Calculations on the W Σ5(310) GB with Cl inserted into cavity 3 with PET-MAD (a learned potential, grain ang: 16, relaxed ang: 12) yield a segregation energy normalized by the number of defects of -3.49 eV, a grain-boundary energy γ_GB of -1.37 J/m² and a volume expansion per unit boundary area of 1.10 angstrom.
Calculations on oxygen adsorbed on a single atomic layer of magnesium on silver (111) subjected to +5% strain with PET-MAD (a learned potential) yield an oxygen adsorption energy (θ = 1/4 ML) of -5.27 eV, a differential O chemisorption energy (1/4 → 1/2 ML) of -5.46 eV, a differential E_ad of O (θ from 1/2 to 1 ML) of -5.18 eV and a perpendicular O–substrate stretch at θ = 1/4 ML of 279 cm⁻¹.
With PET-MAD (a learned potential), we obtain for oxygen on Ag(111) at +2% strain an oxygen adsorption energy (θ = 1/4 ML) of -1.54 eV, a differential O chemisorption energy (1/4 → 1/2 ML) of -0.352 eV, a differential E_ad of O (θ from 1/2 to 1 ML) of 0.987 eV and a perpendicular O–substrate stretch at θ = 1/4 ML of 344 cm⁻¹.
With the mean of r2SCAN and BEEF-vdW, we obtain for O/Be(0001) (ε = -4.9%) (remark: the structure didn't stay intact; may be unconverged) an adsorbate-induced work function change at 1/4 ML of 0.41 eV.
Calculations on the S jump along Si(0)–Si(III)–CH2 (O replaced by CH2) at the SiO2/Si(001) interface (structure A, entry 2, Si–Si = 2.33 Å, Si–O–Si = 124°) with PET-MAD (a learned potential) yield a reaction energy ΔE for the diffusion step of 0.854 eV and an E_m of 2.63 eV.
Calculations on H hopping along Si⁰-Si¹⁺-O at a Si(001)/SiO2 interface, model A (entry 16: Si-Si 2.34 Å, Si-O-Si 139°) with charge +1 with PET-MAD (a learned potential) yield an E_f (relative to the atom in c-Si and the same-charge host) of -0.174 eV and a reaction energy ΔE for the diffusion step of -0.281 eV.
Calculations on O/Co(0001) (ε = +1%) with r2SCAN (our DFT code, four layers) yield an oxygen adsorption energy (θ = 1/4 ML) of -2.80 eV, a differential O chemisorption energy (1/4 → 1/2 ML) of -2.00 eV, an adsorbate-induced work function change at 1/4 ML of 0.51 eV and a perpendicular O–substrate stretch at θ = 1/4 ML of 504 cm⁻¹.
Calculations on an amorphous Ti0.33(Si,Ge)0.67 contact to Si0.5Ge0.5 with As replacing Ge at film site 5 (neighbors: 3 Ti + 2 Si, sample 3) with r2SCAN (our DFT code, on VASP's structure) yield a segregation energy with respect to a bulk site of -1.21 eV and an electron Schottky barrier shift Δφ_Bn of 0.025 eV.
With PET-MAD (a learned potential), we obtain for Li hopping along Si⁰-Si²⁺-O at a Si(001)/SiO2 interface, model A (entry 20: Si-Si 2.36 Å, Si-O-Si 139°) with charge +1 a reaction energy ΔE for the diffusion step of -1.16 eV and an E_m of 0.195 eV.
Calculations on oxygen on a monolayer of Pt on Ag(111) at +3.4% strain with the mean of r2SCAN and BEEF-vdW (remark: may be unconverged) yield an adsorbate-induced work function change at 1/4 ML of -0.10 eV.
Calculations on a Σ9(114) grain boundary in Cu with S in hole 1 with r2SCAN yield a segregation energy normalized by the number of defects of -0.231 eV, a grain-boundary energy γ_GB of 0.596 J/m², a volume expansion per unit boundary area of 0.837 angstrom and a GB resistance-area product (RA) of 0.4835 fΩ m².
Calculations on the Rh Σ5(210) GB with S inserted into cavity 1 with r2SCAN (CP2K, on a learned potential's structure) yield a GB resistance-area product (RA) of 0.5438 fΩ m².